First-principles data

- AlRu₇ [Fm-3m]: SevenNet-0 (machine-learned potential) longitudinal sound speed in the polycrystalline material 5.036 km s⁻¹, transverse wave speed cT in a polycrystalline solid 0.928 km s⁻¹, elastic-constant Debye temperature TD 131.7 K
- Fe₂HfGe [Fm-3m]: LDA longitudinal sound speed in the polycrystalline material 5.731 km s⁻¹, transverse wave speed cT in a polycrystalline solid 3.140 km s⁻¹, elastic-constant Debye temperature TD 448.3 K
- Mg3GeO [Pm-3m]: PBEsol longitudinal sound speed in the polycrystalline material 6.687 km s⁻¹, transverse wave speed cT in a polycrystalline solid 4.107 km s⁻¹, elastic-constant Debye temperature TD 548.4 K
- Al₂Rh₃IrW₂ [Cmcm]: PBEsol longitudinal sound speed in the polycrystalline material 5.919 km s⁻¹, transverse wave speed cT in a polycrystalline solid 3.391 km s⁻¹, elastic-constant Debye temperature TD 467.3 K
- Ni₂PtCo₃ [P2/m]: PBEsol longitudinal sound speed in the polycrystalline material 5.793 km s⁻¹, transverse wave speed cT in a polycrystalline solid 3.191 km s⁻¹, elastic-constant Debye temperature TD 471.0 K
- NbNi7 [Fm-3m]: SevenNet-0 (machine-learned potential) longitudinal sound speed in the polycrystalline material 5.795 km s⁻¹, transverse wave speed cT in a polycrystalline solid 2.685 km s⁻¹, elastic-constant Debye temperature TD 396.9 K
- ordered Ga₀.₄Al₀.₆As₀.₈Sb₀.₂ [Imm2]: PBEsol longitudinal sound speed in the polycrystalline material 5.132 km s⁻¹, transverse wave speed cT in a polycrystalline solid 2.915 km s⁻¹, elastic-constant Debye temperature TD 334.5 K
- GaAg₅Mn₂ [Pbam]: PBEsol (remark: not the ground state) longitudinal sound speed in the polycrystalline material 4.054 km s⁻¹, transverse wave speed cT in a polycrystalline solid 1.858 km s⁻¹, elastic-constant Debye temperature TD 247.2 K